DFT results

HISS predicts that a neutral In antisite on the Ga site (site 3 of 4) in InGa4NAs4 (space group No. 8) (30-atom cell) has a computed largest E_g near the Fermi energy of 0.481 eV and a computed E_gap (HOMO-LUMO) of 0.481 eV.